Computed values

| compound | symmetry | system | method | remark | result | experimental value |
|---|---|---|---|---|---|---|
| HgZnSeTe | P1 | P1 order with 58% unlike pairs | Stillinger-Weber (force field) | - | transverse speed of sound in a polycrystal 1.756 km/s; elastic Debye temperature 193.1 K | - |
| C4H8N2O2Se | P-1, No. 2 | at a pressure of 1.5 GPa | LDA | doubtful | mean electron mass 3.06 electron masses | - |
| intermetallic MnCo4Pt | P2/m, No. 10 | - | PBEsol+DMFT | - | largest lasting moment of a d shell in the paramagnet 3.185 μB; largest instantaneous moment of a d shell 3.441 μB | - |
| chalcopyrite cadmium germanium phosphide | I-42d, No. 122 | +2.4% biaxial strain in (110), no Poisson relaxation | r2SCAN | - | onset of strong absorption (10 per μm) 1.907 eV; reflectance at 589 nm 42.38 %; refractive index at 589 nm 4.378; extinction coefficient at 589 nm 1.212; refractive index at 193 nm 1.463; extinction coefficient at 193 nm 2.371 | unstrained CdGeP2 (chalcopyrite, I-42d): refractive index 3.15 (at 10600 nm) |
| AgAl4CoNiPt | Pmmm, No. 47 | - | LDA | - | net moment 0.00 μB per atom | - |
| ScFe6Ge4 | R-3m | spins parallel | SOGGA | - | volume 12.5 Å³ per atom | - |
| intermetallic MgZrPd2 | I4mm, No. 107 | - | EAM (force field) | - | elastic Debye temperature 243.6 K | - |
| BaFScTe2 | P4/mmm, No. 123 | - | WC | without LO-TO splitting | top optical phonon 315 cm⁻¹ | - |